DFT results

[r²SCAN+rVV10 shifted to the HSE06 gap] Rb4 Te4 V1 (No. 137): refractive index at long wavelengths = 2.12, electronic permittivity = 4.50, refractive index at 589 nm = 2.69, birefringence at long wavelengths = 0.005, birefringence at 589 nm = 0.446, onset of direct absorption at 1 per μm = 1.61 eV
[r²SCAN] Ag1 Y4 Zn1 (No. 123): magnetic moment = 0.38 μB per atom
[r²SCAN+U] Mn(BF4)F (C2/c): mean Bader basin volume (Mn) = 10.5 Å³, mean Bader basin volume (B) = 1.0 Å³, mean Bader basin volume (F) = 15.9 Å³
[r²SCAN] Ge4 Li4 Pr3 (No. 71): interband ε2 (0.5 eV) = 24, interband ε2 (0.75 eV) = 18, interband ε2 (1 eV) = 15, interband ε2 (1.25 eV) = 14, interband ε2 (1.5 eV) = 15, interband ε2 (2 eV) = 16
[r²SCAN] Co1 Ni5 Pt6 (No. 65): magnetisation = 0.68 T, spin polarisation at Fermi level = -62 %
[r²SCAN] Ca5 S6 Sn1 (No. 12): hole mass (at 4° from [101]) = 1.5 m_e, hole mass (along b) = 4.5 m_e, hole mass (at 4° from [10−1]) = 5.3 m_e
[r²SCAN+rVV10] As2 Ga1 Li1 Rb2 (No. 72): electrons per atom (filled shells, Rb 4p) = 6.0, band centre from the valence band top (filled shells, Rb 4p) = -12.03 eV, electrons per atom (filled shells, Ga 4s) = 1.1, band centre from the valence band top (filled shells, Ga 4s) = -6.41 eV, electrons per atom (filled shells, Ga 4p) = 1.9, electrons per atom (filled shells, As 4s) = 1.6
[r²SCAN] Al1 C1 Zr2 (No. 166): electrons per atom (filled shells, Zr 4d) = 2.9, band centre from the Fermi level (filled shells, Zr 4d) = -2.46 eV, electrons per atom (filled shells, Al 3p) = 2.3, band centre from the Fermi level (filled shells, Al 3p) = -2.10 eV, electrons per atom (filled shells, C 2p) = 3.2, band centre from the Fermi level (filled shells, C 2p) = -3.18 eV
[r²SCAN] La6Ag2Zn (P-3m1): reflectance (450 nm) = 60 %, reflectance (550 nm) = 67 %, reflectance (633 nm) = 66 %, reflectance (650 nm) = 66 %
[r²SCAN with spin–orbit coupling] Al1 Br3 N1 S1 (No. 14): valence spin splitting = 0.00 meV, valence spin splitting coefficient α = 0.00 eV Å, conduction spin splitting = 0.00 meV, conduction spin splitting coefficient α = 0.00 eV Å
[r²SCAN shifted to the HSE06 gap] Cl3 H2 K1 (No. 15): onset of direct absorption at 1 per μm = 6.90 eV, theoretical onset above band gap = 0.10 eV, onset of direct absorption at 10 per μm = 7.61 eV, direct absorption at 589 nm = 0.00 per μm, efficiency of an ideal solar cell 0.5 μm thick by direct absorption = 0.0 %
[r²SCAN] VW2Cr (P4/mmm): reflectance (450 nm) = 56 %, reflectance (550 nm) = 56 %, reflectance (633 nm) = 55 %, reflectance (650 nm) = 55 %